## Cu2CdO4 (I41/a), (211) surface
r2SCAN results
remark: may be polar
surface energy: 1.36 J/m2

## CaYIn(10-13) surface (P63/mmc, #194)
r2SCAN results
surface energy: 0.95 J/m2

## InGe6Te8(0001) surface (R-3, #148)
r²SCAN+rVV10 results
surface energy: 0.18 J/m2

## Th3Si2 (P4/mbm), (110) surface
r2SCAN results
surface energy: 1.54 J/m2

## CuCdSb(3 1 1) surface (F-43m, #216)
r2SCAN results
surface energy: 0.71 J/m2

## CaMgGe(0 0 1) surface (Pnma, #62)
r2SCAN results
surface energy: 0.90 J/m2

## RbCuSe4 (P212121), (011) surface
r²SCAN+rVV10 results
surface energy: 0.29 J/m2

## V6AuAl (Pm-3), (100) surface
r2SCAN results
surface energy: 2.33 J/m2

## Fe2NiB(0 2 1) surface (Pnma, #62)
r2SCAN results
surface energy: 2.55 J/m2

## CaPt3 (Pm-3m), (110) surface
r2SCAN results
surface energy: 1.40 J/m2

## Y15Ag16SbSe32(0 1 0) surface (P1, #1)
r2SCAN results
surface energy: 0.49 J/m2

## Sc2BiTe(1 1 0) surface (Pbcm, #57)
PBEsol results
surface energy: 0.86 J/m2

## Sr2CoNbO6 (Fm-3m), (110) surface, no spin
r²SCAN+U results
surface energy: 1.69 J/m2

## Ti6PtSb (Pm-3), (221) surface
PBEsol results
surface energy: 2.16 J/m2

## LiMgPtAl(1 1 0) surface (F-43m, #216)
r2SCAN results
surface energy: 1.20 J/m2

## TaGe(2 0 1) surface (P213, #198)
r2SCAN results
surface energy: 2.06 J/m2

## TaPt(2 0 1) surface (P4/mmm, #123)
r2SCAN results
surface energy: 2.70 J/m2

## OsMo17N36(0 0 1) surface (Cm, #8)
r2SCAN results
remark: may be polar
surface energy: 1.63 J/m2

## TiTa4W3(0 1 0) surface (Pmmm, #47)
PBEsol results
surface energy: 2.92 J/m2

## RbSH(1 1 0) surface (I4/m, #87)
r²SCAN+rVV10 results
surface energy: 0.26 J/m2

## KCuSc2Se4(1 3 0) surface (Cmcm, #63)
r²SCAN+rVV10 results
surface energy: 0.53 J/m2

## Cu2ZnSnTeSe3(1 0 0) surface (Cm, #8)
r2SCAN results
surface energy: 0.39 J/m2

## CdIn2SeS3(0 0 1) surface (Imm2, #44)
r2SCAN results
surface energy: 0.47 J/m2

## Na7Sr8Mn8CuH48(1 1 0) surface (Imm2, #44)
r2SCAN results
remark: may be polar
surface energy: 0.40 J/m2